{"compound": "amorphous oxide of In and Ga in the atomic ratio 1:1", "system": "In atom (bonded to 6 O; 3.80 Å from the defect) at an O vacancy holding one H (charge +1; as H on metal; the missing O was bonded to 3 In and 1 Ga; nearest metals Ga at 1.8 Å, In at 2.3 Å, In at 2.4 Å, Ga at 3.2 Å and In at 3.3 Å)", "method": "HSE06 on r2SCAN geometries", "remark": "such values missed their lab check, which had only other elements; a learned potential made the glass", "quadrupole coupling C_Q of ¹¹⁵In [MHz]": -207}
{"compound": "amorphous InGaZnO4", "system": "In atom (bonded to 5 O at 2.08 to 2.27 Å), melt-quench model no. 3, without defects", "method": "DFT-r2SCAN", "remark": "such values missed their lab check, which had only other elements; a learned potential made the glass", "quadrupole coupling C_Q of ¹¹⁵In [MHz]": -162, "field-gradient asymmetry η": 0.59}
{"compound": "amorphous InGaZnO_x (In/Ga/Zn molar ratio 2/1/2)", "system": "In atom (bonded to 5 O; 3.98 Å from the defect) at an O vacancy (charge 0; the missing O was bonded to 3 In; nearest metals In at 1.8 Å, In at 1.9 Å, In at 2.5 Å, In at 3.2 Å and Zn at 3.5 Å)", "method": "LAK on r2SCAN geometries", "remark": "such values missed their lab check, which had only other elements; a learned potential made the glass", "quadrupole coupling C_Q of ¹¹⁵In [MHz]": -259}
{"compound": "amorphous In-Ga-Zn oxide (In:Ga:Zn = 5:1:3)", "system": "In atom (bonded to 6 O; 3.31 Å from the defect) at an O vacancy (charge +2; the missing O was bonded to 2 In, 1 Ga and 1 Zn; nearest metals In at 2.3 Å, In at 2.3 Å, Zn at 2.5 Å, Ga at 2.9 Å and In at 3.3 Å)", "method": "LAK on r2SCAN geometries", "remark": "such values missed their lab check, which had only other elements; a learned potential made the glass; the structure isn't a minimum in HSE06; includes a lasting rearrangement of the glass", "quadrupole coupling C_Q of ¹¹⁵In [MHz]": -155}
{"compound": "amorphous oxide of In and Zn in the atomic ratio 1:2", "system": "In atom (bonded to 6 O at 2.09 to 2.52 Å), melt-quench model no. 1, without defects", "method": "LAK on r2SCAN geometries", "remark": "such values missed their lab check, which had only other elements; a learned potential made the glass", "quadrupole coupling C_Q of ¹¹⁵In [MHz]": 310}
{"compound": "amorphous In-Ga-Zn oxide (In:Ga:Zn = 2:1:3)", "system": "In atom (with a share of the trapped electrons; neighbours O at 2.02, 2.23, 2.50 and 2.57 Å; H at 2.39 Å; nearest metal Zn at 2.46 Å; 1.86 Å from the defect) at an O vacancy holding one H (charge -1; as H on metal; the missing O was bonded to 1 In, 1 Ga and 2 Zn; nearest metals In at 1.9 Å, Ga at 1.9 Å, Zn at 2.4 Å, Zn at 2.4 Å and Zn at 3.4 Å)", "method": "DFT-r2SCAN", "remark": "such values missed their lab check, which had only other elements; a learned potential made the glass; it may ionize in a larger cell; metals trap two of the electrons, and in HSE06 such forms are almost never as stable as charge +1", "quadrupole coupling C_Q of ¹¹⁵In [MHz]": -564, "field-gradient asymmetry η": 0.47}
{"compound": "amorphous InGaZnO_x (In/Ga/Zn molar ratio 3/1/2)", "system": "In atom (bonded to 5 O; 2.89 Å from the defect) at interstitial H (charge -1; as a hydroxyl; nearest metals Ga at 2.4 Å, In at 2.6 Å, Zn at 2.7 Å, In at 2.7 Å and In at 2.9 Å)", "method": "LAK on r2SCAN geometries", "remark": "such values missed their lab check, which had only other elements; a learned potential made the glass; metals trap two of the electrons, and in HSE06 such forms are almost never as stable as charge +1; includes a lasting rearrangement of the glass", "quadrupole coupling C_Q of ¹¹⁵In [MHz]": -205}
{"compound": "amorphous InGaZnO_x (In/Ga/Zn molar ratio 2/2/1)", "system": "In atom (bonded to 6 O at 2.05 to 2.39 Å), melt-quench model no. 3, without defects", "method": "r2SCAN with semicore states", "remark": "such values missed their lab check, which had only other elements; a learned potential made the glass", "quadrupole coupling C_Q of ¹¹⁵In [MHz]": 247}
{"compound": "amorphous InGaZnO_x (In/Ga/Zn molar ratio 10/1/1)", "system": "In atom (bonded to 5 O at 2.04 to 2.30 Å), melt-quench model no. 4, without defects", "method": "HSE06 on r2SCAN geometries", "remark": "such values missed their lab check, which had only other elements; a learned potential made the glass", "quadrupole coupling C_Q of ¹¹⁵In [MHz]": -361}
{"compound": "amorphous InGaZnO_x (In/Ga/Zn molar ratio 4/2/3)", "system": "In atom (bonded to 5 O; 3.16 Å from the defect) at interstitial H (charge -1; as H on metal; nearest metals Zn at 1.8 Å, In at 1.9 Å, Zn at 3.0 Å, Zn at 3.1 Å and In at 3.2 Å)", "method": "LAK on r2SCAN geometries", "remark": "such values missed their lab check, which had only other elements; a learned potential made the glass; usually not the lowest form at this charge", "quadrupole coupling C_Q of ¹¹⁵In [MHz]": -225}
{"compound": "amorphous oxide of In and Zn in the atomic ratio 1:1", "system": "In atom (bonded to 6 O at 2.05 to 2.26 Å), melt-quench model no. 4, without defects", "method": "HSE06 on r2SCAN geometries", "remark": "such values missed their lab check, which had only other elements; a learned potential made the glass", "quadrupole coupling C_Q of ¹¹⁵In [MHz]": -200}
{"compound": "amorphous InGaZnO_x (In/Ga/Zn molar ratio 3/2/1)", "system": "In atom (bonded to 6 O at 2.10 to 2.27 Å), melt-quench model no. 1, without defects", "method": "DFT-r2SCAN", "remark": "such values missed their lab check, which had only other elements; a learned potential made the glass", "quadrupole coupling C_Q of ¹¹⁵In [MHz]": 141, "field-gradient asymmetry η": 0.84}
{"compound": "amorphous oxide of In and Zn in the atomic ratio 2:1", "system": "In atom (bonded to 6 O; 3.39 Å from the defect) at interstitial H (charge -1; as H on metal; nearest metals Zn at 1.7 Å, In at 1.8 Å, Zn at 3.0 Å, In at 3.2 Å and In at 3.3 Å)", "method": "DFT-r2SCAN", "remark": "such values missed their lab check, which had only other elements; a learned potential made the glass; usually not the lowest form at this charge", "quadrupole coupling C_Q of ¹¹⁵In [MHz]": 276, "field-gradient asymmetry η": 0.56}
{"compound": "amorphous oxide of In and Zn in the atomic ratio 5:1", "system": "In atom (bonded to 5 O; to 6 O without the defect; 2.50 Å from the defect) at an O vacancy (charge +2; the missing O was bonded to 4 In; nearest metals In at 2.3 Å, In at 2.5 Å, In at 2.6 Å, In at 2.7 Å and Zn at 3.2 Å)", "method": "LAK on r2SCAN geometries", "remark": "such values missed their lab check, which had only other elements; a learned potential made the glass", "quadrupole coupling C_Q of ¹¹⁵In [MHz]": -123}
{"compound": "amorphous oxide of In and Ga in the atomic ratio 3:1", "system": "In atom (bonded to 5 O; to 6 O without the defect; 2.68 Å from the defect) at an O vacancy holding one H (charge +1; as H on metal; the missing O was bonded to 2 In and 2 Ga; nearest metals Ga at 2.0 Å, In at 2.1 Å, Ga at 2.3 Å, In at 2.7 Å and Ga at 3.3 Å)", "method": "DFT-r2SCAN", "remark": "such values missed their lab check, which had only other elements; a learned potential made the glass", "quadrupole coupling C_Q of ¹¹⁵In [MHz]": 264, "field-gradient asymmetry η": 0.85}
{"compound": "amorphous InGaZnO_x (In/Ga/Zn molar ratio 1/1/2)", "system": "In atom (bonded to 5 O; to 6 O without the defect; 3.50 Å from the defect) at an O vacancy (charge 0; the missing O was bonded to 2 In and 2 Zn; nearest metals Zn at 1.7 Å, In at 1.8 Å, In at 2.5 Å, Zn at 2.6 Å and Zn at 3.5 Å)", "method": "DFT-r2SCAN", "remark": "such values missed their lab check, which had only other elements; a learned potential made the glass", "quadrupole coupling C_Q of ¹¹⁵In [MHz]": 195, "field-gradient asymmetry η": 0.61}
{"compound": "amorphous oxide of In and Ga in the atomic ratio 2:1", "system": "In atom (bonded to 6 O; 3.96 Å from the defect) at an O vacancy holding one H (charge +1; as H on metal; the missing O was bonded to 2 In and 1 Ga; nearest metals Ga at 1.9 Å, In at 2.0 Å, In at 2.1 Å, Ga at 3.4 Å and In at 3.6 Å)", "method": "HSE06 on r2SCAN geometries", "remark": "such values missed their lab check, which had only other elements; a learned potential made the glass", "quadrupole coupling C_Q of ¹¹⁵In [MHz]": -249}
{"compound": "amorphous InGaZnO_x (In/Ga/Zn molar ratio 3/1/1)", "system": "In atom (bonded to 5 O; to 6 O without the defect; 3.89 Å from the defect) at an O vacancy (charge +2; the missing O was bonded to 2 In and 1 Ga; nearest metals Ga at 1.9 Å, In at 2.2 Å, In at 2.2 Å, In at 3.4 Å and In at 3.8 Å)", "method": "LAK on r2SCAN geometries", "remark": "such values missed their lab check, which had only other elements; a learned potential made the glass; includes a lasting rearrangement of the glass", "quadrupole coupling C_Q of ¹¹⁵In [MHz]": -312}
{"compound": "amorphous InGaZnO_x (In/Ga/Zn molar ratio 4/1/1)", "system": "In atom (bonded to 5 O at 2.08 to 2.25 Å), melt-quench model no. 1, without defects", "method": "LAK on r2SCAN geometries", "remark": "such values missed their lab check, which had only other elements; a learned potential made the glass; the sign means little, as η is near 1", "quadrupole coupling C_Q of ¹¹⁵In [MHz]": -86}
{"compound": "amorphous InGaZnO_x (In/Ga/Zn molar ratio 2/1/1)", "system": "In atom (bonded to 6 O; 3.13 Å from the defect) at interstitial H (charge +1; as a hydroxyl; nearest metals Ga at 2.5 Å, Zn at 2.6 Å, In at 2.7 Å, Zn at 2.8 Å and In at 3.0 Å)", "method": "LAK on r2SCAN geometries", "remark": "such values missed their lab check, which had only other elements; a learned potential made the glass; includes a lasting rearrangement of the glass", "quadrupole coupling C_Q of ¹¹⁵In [MHz]": 263}
{"compound": "amorphous In2O3", "system": "In atom (bonded to 5 O; 3.46 Å from the defect) at an O vacancy holding two H (charge +2; as one H on metal and a hydroxyl; the missing O was bonded to 4 In; nearest metals In at 2.0 Å, In at 2.1 Å, In at 2.7 Å, In at 2.8 Å and In at 3.8 Å)", "method": "LAK on r2SCAN geometries", "remark": "such values missed their lab check, which had only other elements; a learned potential made the glass; the sign means little, as η is near 1", "quadrupole coupling C_Q of ¹¹⁵In [MHz]": 184}
{"compound": "amorphous InGaZnO_x (In/Ga/Zn molar ratio 1/3/6)", "system": "In atom (with a share of the trapped electrons; neighbours O at 2.13, 2.14, 2.17 and 2.52 Å; nearest metal Ga at 2.73 Å; 2.66 Å from the defect) at interstitial H (charge -1; as a hydroxyl; nearest metals Ga at 2.4 Å, Zn at 2.6 Å, In at 2.7 Å, In at 2.7 Å and Zn at 3.0 Å)", "method": "LAK on r2SCAN geometries", "remark": "such values missed their lab check, which had only other elements; a learned potential made the glass; metals trap two of the electrons, and in HSE06 such forms are almost never as stable as charge +1", "quadrupole coupling C_Q of ¹¹⁵In [MHz]": 331, "field-gradient asymmetry η": 0.38}